First-principles data

Calculations on an In atom (bonded to 6 O at 2.08 to 2.43 Å) in reduced-density amorphous InGaZnO4 (ρ = 5.53 g cm⁻³) (defect-free, melt-quenched sample 3) with LAK on r²SCAN geometries (remark: such values missed their lab check, which had only other elements; a learned potential made the glass) yield a ¹¹⁵In NMR quadrupolar coupling parameter C_Q of 281 MHz.
With r²SCAN with semicore states, we obtain for an In atom (bonded to 6 O at 2.06 to 2.42 Å) in a-InGaZnO (In:Ga:Zn = 3:1:2) (defect-free, melt-quenched sample 1) (remark: such values missed their lab check, which had only other elements; a learned potential made the glass) a ¹¹⁵In NMR quadrupolar coupling parameter C_Q of -244 MHz.
Calculations on an In atom (bonded to 6 O; 3.43 Å from the defect) at an O vacancy (charge +2; the missing O was bonded to 2 In and 1 Zn; nearest metals Zn at 2.0 Å, In at 2.4 Å, In at 2.5 Å, In at 3.4 Å and In at 3.5 Å) in amorphous In-Ga-Zn oxide (In:Ga:Zn = 5:1:3) with DFT-r2SCAN (remark: such values missed their lab check, which had only other elements; a learned potential made the glass) yield a ¹¹⁵In NMR quadrupolar coupling parameter C_Q of 188 MHz and a η (EFG) of 0.07.
Calculations on an In atom (bonded to 5 O at 2.09 to 2.18 Å) in amorphous oxide of In and Ga in the atomic ratio 1:2 (defect-free, melt-quenched sample 1) with r²SCAN with semicore states (remark: such values missed their lab check, which had only other elements; a learned potential made the glass) yield a ¹¹⁵In NMR quadrupolar coupling parameter C_Q of 221 MHz.
With DFT-r2SCAN, we obtain for an In atom (bonded to 5 O and 1 H; to 6 O without the defect; 2.29 Å from the defect) at an O vacancy holding two H (charge +2; as one H on metal and a hydroxyl; the missing O was bonded to 2 In, 1 Ga and 1 Zn; nearest metals In at 1.6 Å, Ga at 2.4 Å, In at 2.5 Å, Zn at 2.8 Å and In at 3.7 Å) in a-InGaZnO (In:Ga:Zn = 4:1:1) (remark: such values missed their lab check, which had only other elements; a learned potential made the glass) a ¹¹⁵In NMR quadrupolar coupling parameter C_Q of 203 MHz and a η (EFG) of 0.32.
Calculations on an In atom (bonded to 6 O; 3.58 Å from the defect) at interstitial H (charge -1; as H on metal; nearest metals In at 1.9 Å, In at 2.0 Å, In at 2.8 Å, In at 2.8 Å and In at 3.3 Å) in In2O3 with an amorphous structure with DFT-r2SCAN (remark: such values missed their lab check, which had only other elements; a learned potential made the glass; usually not the lowest form at this charge) yield a ¹¹⁵In NMR quadrupolar coupling parameter C_Q of 245 MHz and a η (EFG) of 0.77.
With LAK on r²SCAN geometries, we obtain for an In atom (bonded to 6 O at 2.07 to 2.57 Å) in amorphous oxide of In and Ga in the atomic ratio 1:1 (defect-free, melt-quenched sample 2) (remark: such values missed their lab check, which had only other elements; a learned potential made the glass; the sign means little, as η is near 1) a ¹¹⁵In NMR quadrupolar coupling parameter C_Q of -219 MHz.
With LAK on r²SCAN geometries, we obtain for an In atom (bonded to 5 O; 2.65 Å from the defect) at interstitial H (charge +1; as a hydroxyl; nearest metals Ga at 2.4 Å, In at 2.7 Å, In at 2.8 Å, Ga at 2.9 Å and Zn at 3.0 Å) in a-InGaZnO (In:Ga:Zn = 2:1:1) (remark: such values missed their lab check, which had only other elements; a learned potential made the glass) a ¹¹⁵In NMR quadrupolar coupling parameter C_Q of 234 MHz.
With HSE06 on r²SCAN geometries, we obtain for an In atom (bonded to 4 O; 3.79 Å from the defect) at interstitial H (charge +1; as a hydroxyl; nearest metals In at 2.6 Å, In at 2.6 Å, In at 3.0 Å, Ga at 3.2 Å and In at 3.8 Å) in a-InGaZnO (In:Ga:Zn = 3:1:1) (remark: such values missed their lab check, which had only other elements; a learned potential made the glass) a ¹¹⁵In NMR quadrupolar coupling parameter C_Q of 213 MHz.
Calculations on an In atom (bonded to 5 O; 3.88 Å from the defect) at interstitial H (charge -1; as H on metal; nearest metals In at 1.7 Å, In at 2.2 Å, Zn at 2.3 Å, Zn at 3.4 Å and In at 3.5 Å) in a-InGaZnO (In:Ga:Zn = 10:1:1) with HSE06 on r²SCAN geometries (remark: such values missed their lab check, which had only other elements; a learned potential made the glass; usually not the lowest form at this charge; includes a lasting rearrangement of the glass; the sign means little, as η is near 1) yield a ¹¹⁵In NMR quadrupolar coupling parameter C_Q of -84 MHz.
Calculations on an In atom (with a share of the trapped electrons; neighbours O at 2.11, 2.13, 2.21 and 2.25 Å; nearest metal Zn at 2.74 Å; 2.8 Å from the defect) at interstitial H (charge -1; as a hydroxyl; nearest metals Zn at 2.3 Å, Ga at 2.5 Å, Zn at 2.6 Å, In at 2.8 Å and Zn at 2.9 Å) in a-InGaZnO (In:Ga:Zn = 4:2:3) with DFT-r2SCAN (remark: such values missed their lab check, which had only other elements; a learned potential made the glass; it may ionize in a larger cell; metals trap two of the electrons, and in HSE06 such forms are almost never as stable as charge +1; includes a lasting rearrangement of the glass) yield a ¹¹⁵In NMR quadrupolar coupling parameter C_Q of -289 MHz and a η (EFG) of 0.49.
Calculations on an In atom (bonded to 4 O; to 5 O without the defect; 3.34 Å from the defect) at an O vacancy (charge 0; the missing O was bonded to 3 In; nearest metals In at 1.3 Å, In at 2.2 Å, In at 3.0 Å, Zn at 3.3 Å and In at 3.3 Å) in a-InGaZnO (In:Ga:Zn = 5:1:6) with DFT-r2SCAN (remark: such values missed their lab check, which had only other elements; a learned potential made the glass; includes a lasting rearrangement of the glass) yield a ¹¹⁵In NMR quadrupolar coupling parameter C_Q of 221 MHz and a η (EFG) of 0.51.
Calculations on an In atom (bonded to 5 O; to 6 O without the defect; 2.60 Å from the defect) at an O vacancy holding two H (charge +2; as one H on metal and a hydroxyl; the missing O was bonded to 2 In, 1 Ga and 1 Zn; nearest metals Zn at 1.9 Å, In at 2.2 Å, Ga at 2.4 Å, In at 2.6 Å and Zn at 3.2 Å) in a-InGaZnO (In:Ga:Zn = 2:1:2) with DFT-r2SCAN (remark: such values missed their lab check, which had only other elements; a learned potential made the glass) yield a ¹¹⁵In NMR quadrupolar coupling parameter C_Q of -181 MHz and a η (EFG) of 0.49.